When a defect pair of Ca replacing Hf and W replacing Hf (Ca(Hf)–W(Hf)) in monoclinic HfO2 (charge -1, spin 1/2, about C1 symmetry, nucleus: Ca with 7 O at 2.20 to 2.41 Å, part of the defect, 3.28 Å from the atom with the most spin) is calculated with HSE (remark: the isotropic part lacks core polarization), the ⁴³Ca principal hyperfine constant A1 (smallest in magnitude) is -1.93 MHz, the ⁴³Ca principal hyperfine constant A2 (middle in magnitude) is -1.99 MHz and the largest principal ⁴³Ca hyperfine interaction constant by absolute value is -2.77 MHz.
We ran HSE on a defect pair of Ca replacing Ga and Hf replacing Ga (Ca(Ga)–Hf(Ga)) in beta-Ga2O3 (charge +1, spin 1/2, on the Ga site with 6 O at a mean 2.00 Å and the Ga site with 6 O at a mean 2.00 Å, about C1 symmetry, nucleus: Ca with 6 O at 2.15 to 2.31 Å, part of the defect, 2.29 Å from the atom with the most spin) (remark: the isotropic part lacks core polarization) and found that its ⁴³Ca principal hyperfine constant A1 (smallest in magnitude) is 1.45 MHz, its ⁴³Ca principal hyperfine constant A2 (middle in magnitude) is 2.71 MHz and its largest principal ⁴³Ca hyperfine interaction constant by absolute value is 2.77 MHz.